Simulation summary

EAM (force field) gives Pd3Au in I4/mmm (-0.75% biaxial strain in the (100) plane) (remark: without LO-TO splitting) a highest Γ-point phonon frequency of 193 1/cm.

DFT-PBEsol predicts that Al₂In₃NSb₄ in Imm2 has a cell volume per atom of 27 Å3/atom.

r²SCAN+rVV10 predicts that Ag₂SrSiSTe₃ in Cm (remark: doubtful: it relaxed to a cell whose proportions differ from the given one's by over 8%) has a hole effective mass mh* harmonically averaged over directions of 0.450 mₑ.

DFT-HSE06 predicts that Cd₃HgSTe₃ in P3m1 has a cell volume per atom of 33 Å3/atom.

AM05 predicts that PdNi2AgIn2 in Cmmm has a ΔEf of 0.0 eV atom⁻¹.

HSE03 gives PtPd₂NiV₈ in C2/m a calculated bandgap energy of 0.0 eV.

DFT-PBEsol predicts that TiSi₅C₆ in P3m1 has a hole effective mass mh* harmonically averaged over directions of 0.779 mₑ, a GH of 85.57 GPa, a Young's modulus E in the Hill approximation of 226.1 GPa, a c11 of 442.3 GPa and a c12 of 112.8 GPa.

r²SCAN+D3(BJ)-ATM predicts that InAlO3 in R-3 has a cell volume per atom of 10 Å3/atom.

DFT-PBEsol gives ZnCd₂BeTe₄ in R3m a hole effective mass mh* harmonically averaged over directions of 0.220 mₑ, a GH of 18.78 GPa, a Young's modulus E in the Hill approximation of 49.61 GPa, a c11 of 70.68 GPa and a c12 of 30.96 GPa.

r²SCAN+D3(BJ) predicts that BeS in P-3m1 (on the lattice of BeSe) has a nearest-neighbor distance averaged over all atoms of 2.167 angstrom and an average of the 4 shortest interatomic distances from the S site of 2.169 angstrom.

PET-OMAD-S (machine-learned potential) gives fergusonite yttrium orthoniobate a bulk modulus B of 150 GPa.

PET-MAD-S 1.6 (machine-learned potential) predicts that CuAu-ordered AISe has a lowest optical phonon frequency at Γ (imaginary shown as negative) of 33.80 1/cm.

DFT-r2SCAN gives CoFeSrSi₂ in I4̄m2 (ε_biax = +0.75% in the (001) plane) (remark: without LO-TO splitting) a highest Γ-point phonon frequency of 417 1/cm.

DFT-r2SCAN gives SnAuAs in R3m (remark: doubtful) a static k value of 13.

DFT-r2SCAN predicts that Zn₃Se₂Te in P3m1 has a cell volume per atom of 25 Å3/atom.

SevenNet-0 (machine-learned potential) gives Co₆Ru₂FeLa₃ in C2/m a bulk modulus B of 96 GPa.